DFT (r2SCAN) predicts that molecular O2 at an interstitial site in a-In-Zn-O (In:Zn atomic ratio 2:1) (q = 0, molecular O2 (S = 1), no metal–O bonds) (remark: a learned potential made the glass) has a r(O–O) of 1.204 angstrom, a highest defect-mode frequency in the harmonic, fixed-host approximation of 1560 cm-1 and a ⟨q_Bader⟩ of those O atoms of -0.08 e.
DFT (r2SCAN) gives molecular O2 at an interstitial site in a-In-Zn-O (In:Zn atomic ratio 1:2) (charge -1, as a superoxide ion, with O bonded to In at 2.40 Å, and O bonded to Zn at 2.14 Å, In at 2.50 Å) (remark: a learned potential made the glass) a r(O–O) of 1.333 angstrom, a highest defect-mode frequency in the harmonic, fixed-host approximation of 1130 cm-1 and a ⟨q_Bader⟩ of those O atoms of -0.43 e.
DFT (r2SCAN) gives interstitial oxygen in amorphous indium gallium zinc oxide (In:Ga:Zn = 2:1:1) (charge 0, as a peroxide ion, with O bonded to In at 2.25 Å, In at 2.38 Å, In at 2.43 Å, and O bonded to In at 2.27 Å, Ga at 2.34 Å, In at 2.47 Å) (remark: a learned potential made the glass) a r(O–O) of 1.476 angstrom, a highest defect-mode frequency in the harmonic, fixed-host approximation of 889 cm-1 and a ⟨q_Bader⟩ of those O atoms of -0.72 e.
DFT (r2SCAN) predicts that molecular O2 at an interstitial site in a-In-Zn-O (In:Zn atomic ratio 5:1) (q = 0, molecular O2 (S = 1), no metal–O bonds) (remark: a learned potential made the glass) has a r(O–O) of 1.210 angstrom, a highest defect-mode frequency in the harmonic, fixed-host approximation of 1543 cm-1 and a ⟨q_Bader⟩ of those O atoms of -0.07 e.
DFT (r2SCAN) gives self-trapped holes (peroxide, charge state +2) in amorphous Ga-Zn-O (Ga:Zn = 5:1) (charge +2, as a peroxide ion, with O bonded to Ga at 1.90 Å, Ga at 2.10 Å, and O bonded to Ga at 1.98 Å, Ga at 2.01 Å) (remark: a learned potential made the glass) a r(O–O) of 1.480 angstrom, a highest defect-mode frequency in the harmonic, fixed-host approximation of 864 cm-1 and a ⟨q_Bader⟩ of those O atoms of -0.70 e.
DFT (r2SCAN) gives interstitial O2 in an amorphous In–Ga–Zn oxide with atomic ratio In:Ga:Zn = 10:1:1 (charge -2, as a peroxide ion, with O bonded to In at 2.20 Å, In at 2.39 Å, In at 2.45 Å, and O bonded to In at 2.24 Å, In at 2.38 Å, In at 2.65 Å) (remark: a learned potential made the glass) a r(O–O) of 1.500 angstrom, a highest defect-mode frequency in the harmonic, fixed-host approximation of 820 cm-1 and a ⟨q_Bader⟩ of those O atoms of -0.74 e.
DFT (r2SCAN) predicts that interstitial oxygen in amorphous indium gallium zinc oxide (In:Ga:Zn = 1:2:1) (charge 0, as a peroxide ion, with O bonded to In at 2.11 Å, Zn at 2.11 Å, and O bonded to Ga at 1.85 Å, In at 2.32 Å) (remark: a learned potential made the glass) has a r(O–O) of 1.462 angstrom, a highest defect-mode frequency in the harmonic, fixed-host approximation of 922 cm-1 and a ⟨q_Bader⟩ of those O atoms of -0.70 e.
DFT (r2SCAN) gives a single O2 molecule in an interstitial position in low-density (4.75 g/cm³) amorphous InGaZnO4 (charge -1, as a superoxide ion, with O bonded to In at 2.30 Å, and O bonded to In at 2.43 Å, In at 2.47 Å) (remark: a learned potential made the glass) a r(O–O) of 1.327 angstrom, a highest defect-mode frequency in the harmonic, fixed-host approximation of 1166 cm-1 and a ⟨q_Bader⟩ of those O atoms of -0.39 e.
DFT (r2SCAN) gives self-trapped holes (peroxide, charge state +2) in amorphous Ga-Zn-O (Ga:Zn = 2:1) (charge +2, as a peroxide ion, with O bonded to Zn at 1.96 Å, Ga at 2.02 Å, and O bonded to Ga at 1.88 Å, Zn at 2.01 Å, Zn at 2.45 Å) (remark: a learned potential made the glass; the holes would rather be in the valence band) a r(O–O) of 1.486 angstrom, a highest defect-mode frequency in the harmonic, fixed-host approximation of 884 cm-1 and a ⟨q_Bader⟩ of those O atoms of -0.72 e.
DFT (r2SCAN) predicts that O interstitial in amorphous Ga-Zn-O (Ga:Zn = 1:1) (charge 0, as a peroxide ion, with O bonded to Ga at 1.98 Å, Zn at 2.15 Å, and O bonded to Ga at 1.92 Å, Zn at 1.98 Å, Zn at 2.15 Å) (remark: a learned potential made the glass) has a r(O–O) of 1.494 angstrom, a highest defect-mode frequency in the harmonic, fixed-host approximation of 809 cm-1 and a ⟨q_Bader⟩ of those O atoms of -0.73 e.
DFT (r2SCAN) predicts that O interstitial in amorphous In-Ga-O (In:Ga = 1:5) (charge 0, as a peroxide ion, with O bonded to Ga at 1.85 Å, Ga at 2.34 Å, and O bonded to Ga at 1.96 Å, In at 2.18 Å) (remark: a learned potential made the glass) has a r(O–O) of 1.462 angstrom, a highest defect-mode frequency in the harmonic, fixed-host approximation of 939 cm-1 and a ⟨q_Bader⟩ of those O atoms of -0.70 e.
DFT (r2SCAN) predicts that interstitial O in amorphous In2O3 (charge 0, as a peroxide ion, with O bonded to In at 2.13 Å, In at 2.21 Å, and O bonded to In at 2.18 Å, In at 2.28 Å) (remark: a learned potential made the glass) has a r(O–O) of 1.474 angstrom, a highest defect-mode frequency in the harmonic, fixed-host approximation of 864 cm-1 and a ⟨q_Bader⟩ of those O atoms of -0.70 e.
DFT (r2SCAN) gives an interstitial O2 molecule in amorphous Ga-Zn oxide (Ga:Zn = 1:2) (charge -1, as a superoxide ion, with O bonded to Zn at 2.04 Å, Zn at 2.18 Å, and O bonded to no metal) (remark: a learned potential made the glass) a r(O–O) of 1.334 angstrom, a highest defect-mode frequency in the harmonic, fixed-host approximation of 1138 cm-1 and a ⟨q_Bader⟩ of those O atoms of -0.40 e.
DFT (r2SCAN) predicts that interstitial O2 in an amorphous In–Ga–Zn oxide with atomic ratio In:Ga:Zn = 1:1:4 (charge -1, as a superoxide ion, with O bonded to Ga at 2.16 Å, Zn at 2.25 Å, and O bonded to Zn at 2.29 Å, In at 2.38 Å) (remark: a learned potential made the glass) has a r(O–O) of 1.330 angstrom, a highest defect-mode frequency in the harmonic, fixed-host approximation of 1156 cm-1 and a ⟨q_Bader⟩ of those O atoms of -0.41 e.
DFT (r2SCAN) predicts that interstitial O2 in an amorphous In–Ga–Zn oxide with atomic ratio In:Ga:Zn = 2:1:2 (charge 0, as a triplet O2 molecule, with O bonded to no metal, and O bonded to Zn at 2.32 Å) (remark: a learned potential made the glass) has a r(O–O) of 1.218 angstrom, a highest defect-mode frequency in the harmonic, fixed-host approximation of 1464 cm-1 and a ⟨q_Bader⟩ of those O atoms of -0.11 e.
DFT (r2SCAN) predicts that a single O2 molecule in an interstitial position in amorphous Ga2O3 (charge -2, as a peroxide ion, with O bonded to Ga at 2.07 Å, Ga at 2.09 Å, Ga at 2.09 Å, and O bonded to Ga at 1.95 Å, Ga at 2.08 Å, Ga at 2.11 Å) (remark: a learned potential made the glass) has a r(O–O) of 1.497 angstrom, a highest defect-mode frequency in the harmonic, fixed-host approximation of 885 cm-1 and a ⟨q_Bader⟩ of those O atoms of -0.73 e.